DFT results

- 2×1-reconstructed Si(001), otherwise H-terminated, reaction GeH3* + H* → GeH2* + H2(g) (elimination from an adsorbed fragment; the group's H leaves with the other site's H) at the two atoms of one dimer (Ge-GeH3 and Ge-H), surface supercell of 2.36 nm²: r2SCAN+rVV10 (remark: not checked against measurements; the path ends above the lowest product, and the step's own rise may be far lower; the path's product lies well above the lowest) maximum uphill energy along the full pathway through desorption, from any state to any later one 2.22 eV
- H-saturated Si(001)-(2×1) surface, neutral Sb atom on Si's site, simulation cell of area 2.36 nm²: r2SCAN+rVV10 (remark: a state is metallic, and so sensitive to the k-mesh) Hirshfeld charge of the Sb atom (in the top atomic layer) 0.22 e, Hirshfeld charge of the Sb atom (in the third atomic layer (between the dimer rows)) 0.14 e, Hirshfeld charge of the Sb atom (in the third atomic layer (under a dimer row)) 0.14 e, Hirshfeld charge of the Sb atom (in the fourth atomic layer (between the dimer rows)) 0.14 e, Hirshfeld charge of the Sb atom (in the fourth atomic layer (under a dimer row)) 0.14 e, Hirshfeld charge of the Sb atom (in the sixth atomic layer) 0.14 e
- the aqueous cleavage of the Si-Ge bond of Si(GeH3)3-GeH3 (a cluster model of SiGe) by water (helped by H3PO4), 3 further explicit waters, etchant at 1 mol/L, direct path with no adduct: LC-ωPBE-D3(BJ)/SMD//B3LYP-D4 (remark: this method missed its lab check; the change with temperature is unreliable; rough, as its top isn't a saddle; ωB97M-V's barriers for Ge and SiGe are far above those from measured etch rates) log10 of the reaction rate per bond in 1/s from the Eyring equation at 80 °C with 1 M etchant -11.6, log10 of the reaction rate per bond in 1/s from the Eyring equation at 160 °C with 1 M etchant -8.9
- an extra Ti atom in amorphous Si3N4, mean over cells' lowest sites: DFT-r2SCAN (remark: not checked against measurements; a learned potential made the glass; the guest binds to a flaw of the glass in some cells) (0/+) thermodynamic transition level above the valence band edge 1.77 eV
- hydroxylated α-cristobalite SiO₂(101) (single silanols, 4.9 OH/nm²), band of the O-H stretch of hydrogen-bonded OH bonded to Ge (mixed with the O-H stretch of hydrogen-bonded OH bonded to Si; the lower in wavenumber of 2 such; one mode per cell) at the reacting site before the step Ge-O-H* + Hf(NMe2)4 → Ge-O-Hf(NMe2)3* + HNMe2 (earlier: GeCl4 binds at O-H and loses Cl as HCl, then H2O replaces the grafted group's Cl with OH, releasing HCl (three times)), simulation cell of 1.6 nm²: DFT-PBEsol (remark: not checked against measurements) infrared intensity I⊥ (per cell, field perpendicular to the surface plane) 2.2 km/mol
- 4H-carborundum, defect pair of Mg replacing Si and P replacing C, 4H polytype, charge +2, spin 3/2, on the quasi-cubic site of C and the quasi-cubic site of Si, about C3v symmetry, nucleus: Si with 4 C at 1.85 to 1.93 Å, 1.89 Å from the atom with the most spin, mean of 3 alike: DFT-HSE06 (remark: the isotropic part lacks core polarization) weakest principal silicon-29 hyperfine coupling 7.00 MHz, ²⁹Si A-tensor principal component of second-largest magnitude 9.41 MHz, largest-magnitude principal value of the ²⁹Si hyperfine tensor 9.50 MHz
- zinc-blende cadmium monosulfide, Pt interstitial defect, chemical potentials referenced to the elemental phases: DFT-HSE06 (remark: a lower state may be missing; a hybrid suits this metal reservoir poorly; not checked against measurements) defect formation enthalpy with the Fermi energy at midgap 1.53 eV, q minimizing the formation energy E_f(q) at EF = Eg/2 above the VBM 0.00 e, charge-state +2 formation energy (EF at the VB maximum) 0.37 eV, charge-state +1 formation energy (EF at the VB maximum) 0.68 eV, charge-state 0 formation energy (EF at the VB maximum) 1.53 eV
- the reaction CuI* → Cu* + I* on Al-terminated θ-CuAl2(001) precovered with 6.2 C2H5 per nm², 1.46 nm² cell: RPBE//rev-vdW-DF2 (remark: the surface itself rearranges; the layer rearranges into a higher form than its reference, and a lower one may exist; the layer has a lower arrangement that the search missed; the barrier may be too high, as the path starts above the reactants' lowest state; the saddle has no imaginary mode on a rigid slab) reaction barrier measured from the adsorbed reactant 0.69 eV
- surface reaction MoBr₄_ad → MoBr₃_ad + Br_ad on Si-terminated Mo₃Si(110) in the presence of 5.9 coadsorbed I per nm², A = 1.35 nm²: RPBE//rev-vdW-DF2 (remark: the clean surface was searched harder than the layer; it binds differently on the clean surface) coverage-induced shift of the transition-state energy from its clean-surface value, both relative to the gas phase 2.97 eV
- a single Bi adatom on Mo(211): r2SCAN+rVV10 (remark: this method missed its lab check on barriers; the slab's magnetism may be an artefact) minimum activation energy for surface diffusion by hopping 0.440 eV, surface migration energy by the hopping mechanism, second easiest direction 1.453 eV, Ea for exchange with a surface atom 1.749 eV
- Al–CH₃CH(CH₂)CH₃ bond scission in adsorbed Al(CH₃CH(CH₂)CH₃)2(EtCp) giving Al(CH₃CH(CH₂)CH₃)(EtCp)* + CH₃CH(CH₂)CH₃* on RuAl(110) with mixed Al/Ru termination: harmonic transition-state theory on optB88-vdW//rev-vdW-DF2 (remark: the same calculation in rev-vdW-DF2 missed its lab check on barriers) log10 of the reaction probability per gas-surface collision at 300 °C 0.0
- indium-doped HfO₂, antipolar orthorhombic phase (Pbca), 6.25% of cation sites doped, 1.56% of oxygen sites vacant as compensation, epitaxially strained to the (001) plane of the polar phase at -2% biaxial strain, in its own lowest-energy orientation, single Hf₃₀In₂O₆₃ SQS: r2SCAN+rVV10 mean qB(In) 2.01 e, mean qB(Hf) 2.72 e, mean qB(O) -1.36 e
- zinc-blende cadmium(II) telluride, Ru replacing Cd, net magnetization 3 μB (q = +1), 4 μB (q = 0), metastable geometry for q = +1: HISS (remark: a lower electronic state was found; one charge would lose its carrier to a band; this method missed its lab check) (0/+) thermodynamic transition level above the valence band edge -0.03 eV, (0/+) thermodynamic transition level below the conduction band edge 1.87 eV
- one adsorbed Os atom on an Rh(110) substrate: transition-state theory on RPBE with PBEsol's prefactor (remark: the same calculation in r2SCAN+rVV10 missed its lab check on barriers; functionals disagree on its spin) hopping rate per path in the second easiest direction at 25 °C 4e-19 s⁻¹, hopping rate per path in the second easiest direction at 100 °C 5.6e-13 s⁻¹, hopping rate per path in the second easiest direction at 250 °C 5.7e-06 s⁻¹, hopping rate per path in the second easiest direction at 400 °C 0.043 s⁻¹
- a-In–Ga–Zn–O with cation ratio In:Ga:Zn = 1:1:2, O atom (bonded to 1 In, 1 Ga and 2 Zn; 2.45 Å from the defect) at two interstitial H from a split H2 (charge 0; as one H on metal and a hydroxyl; the metals nearest to either H are Zn at 1.6 Å, Zn at 2.5 Å, In at 2.6 Å, In at 2.6 Å and In at 2.8 Å): LAK on r2SCAN geometries (remark: such values missed their lab check; a learned potential made the glass) ¹⁷O quadrupolar coupling constant C_Q -2.40 MHz
- amorphous Si₂N₂O terminated with 1.7 NH₂, 3.4 OH and 3.4 NH per nm², C atom (bonded to 3 H and Al; one of 3 alike) of intact adsorbed AlMe3, surface coverage 0.85 nm⁻²: r2SCAN on r2SCAN+rVV10 geometries (remark: one small patch, and a learned potential made the glass; the surface is metastable, as it has a lower form) Q_Bader of C (ground state) -0.60 e, QTAIM charge of C in the presence of the core hole, including the hole's charge -1.35 e, number of electrons gained by the adsorbate on core-hole formation from Bader analysis, which overestimates the charge transfer 0.09, max–min spread in initial-state C 1s chemical shifts among like atoms 0.28 eV